Calculated properties

Sr2RhO2S2 [Imm2] | PBE | unit cell dimension a 4.018 Å | b 4.541 Å | cell length c 14.35 Å | density 4.748 g/cm³ | mean distance to the closest neighbouring atom 2.291 Å | shortest bond length from Sr to its first coordination sphere 2.386 Å
ordered Ga0.5Al0.5P [P3m1] | PBEsol | unit cell dimension a 3.847 Å | cell length c 6.334 Å | density 3.245 g/cm³ | mean distance to the closest neighbouring atom 2.360 Å
Mg5 O7 Zn2 [I4/mmm] | PBE | unit cell dimension a 3.025 Å | cell length c 29.89 Å | density 4.422 g/cm³ | mean distance to the closest neighbouring atom 2.125 Å
Pb3HfNb2O9 [Cmmm], -1% biaxial strain in the (100) plane | LDA | unit cell dimension a 5.796 Å | b 16.88 Å | cell length c 3.992 Å | density 9.606 g/cm³ | mean distance to the closest neighbouring atom 2.159 Å | shortest bond length from O to its first coordination sphere 1.985 Å
La1 O8 V2 Y1 [I-4m2] | PBEsol | unit cell dimension a 7.272 Å | cell length c 6.370 Å | density 4.513 g/cm³ | mean distance to the closest neighbouring atom 1.823 Å
N8 Nb4 Ta3 Zr1 [P3m1], +0.75% (0001) biaxial strain | PBE | unit cell dimension a 3.021 Å | cell length c 22.27 Å | density 10.54 g/cm³ | mean distance to the closest neighbouring atom 2.218 Å | shortest bond length from Nb to its first coordination sphere 2.189 Å | maximum distance from Nb to its first-shell neighbors 2.245 Å
Cr3 K1 O9 Ta1 [Pmn21] | PBE+U | unit cell dimension a 3.913 Å | b 6.229 Å | cell length c 14.71 Å
SnSi7C8 [R3m] | PBE | unit cell dimension a 3.159 Å | cell length c 62.16 Å | density 3.816 g/cm³ | mean distance to the closest neighbouring atom 1.901 Å | shortest bond length from Si to its first coordination sphere 1.847 Å | maximum distance from Si to its first-shell neighbors 1.927 Å
TiPdSi2 [Pmn21], +0.5% uniaxial strain along [001] | PBEsol | unit cell dimension a 3.906 Å | b 5.712 Å | cell length c 5.067 Å | density 6.182 g/cm³ | mean distance to the closest neighbouring atom 2.527 Å | shortest bond length from Si to its first coordination sphere 2.506 Å
Pt2 S6 Sn1 [P-31m], +2% (0001) biaxial strain | PBE+D3(BJ) | unit cell dimension a 6.329 Å | cell length c 5.292 Å | density 6.342 g/cm³ | mean distance to the closest neighbouring atom 2.430 Å | shortest bond length from Sn to its first coordination sphere 2.580 Å | maximum distance from Sn to its first-shell neighbors 2.580 Å
C1 Na2 Se1 Zn2 [P4mm], uniaxially strained by -2.4% along [001] | PBEsol | unit cell dimension a 3.833 Å | density 4.399 g/cm³ | mean distance to the closest neighbouring atom 2.441 Å | average lateral strain 0.052 %
In3GaAs4 [R3m] | r2SCAN | unit cell dimension a 4.244 Å | cell length c 41.65 Å | density 5.473 g/cm³ | mean distance to the closest neighbouring atom 2.570 Å | shortest bond length from Ga to its first coordination sphere 2.454 Å | maximum distance from Ga to its first-shell neighbors 2.558 Å
Ge2 Ni1 Pd3 Si2 [Pm], uniaxially strained by +1.5% along [100] | PBE | unit cell dimension a 5.681 Å | b 3.475 Å | cell length c 6.168 Å | density 7.900 g/cm³ | mean distance to the closest neighbouring atom 2.431 Å | shortest bond length from Ni to its first coordination sphere 2.403 Å
cubic LaAlO3 [Pm-3m] | PBEsol | unit cell dimension a 3.771 Å | density 6.622 g/cm³ | mean distance to the closest neighbouring atom 2.042 Å | shortest bond length from La to its first coordination sphere 2.667 Å | maximum distance from La to its first-shell neighbors 2.667 Å; vs experiment: a = 3.79 Å (E2_1 (perovskite type), listed as cubic, diffraction); LaAlO3 (perovskite, R-3c): density = 6.532 g/cm³ (from unit-cell volume)
Si4 Ta1 Ti1 Zr2 [Pm] | PBEsol | unit cell dimension a 5.139 Å | b 3.721 Å | cell length c 6.691 Å | density 6.796 g/cm³ | mean distance to the closest neighbouring atom 2.528 Å | conventional-cell β 90.05 deg
Al1 Sb1, +4.5% (111) biaxial strain | PBEsol | unit cell dimension a 6.308 Å | density 3.948 g/cm³ | mean distance to the closest neighbouring atom 2.677 Å | shortest bond length from Sb to its first coordination sphere 2.677 Å | maximum distance from Sb to its first-shell neighbors 2.751 Å | lattice strain Δd/d_0 of the (111) planes -2.362 %; vs experiment: unstrained Al1 Sb1 (cubic, F-43m): density = 4.26 g/cm³ (298 K); unstrained Al1 Sb1 (sphalerite, F-43m): a = 6.136 Å (298 K)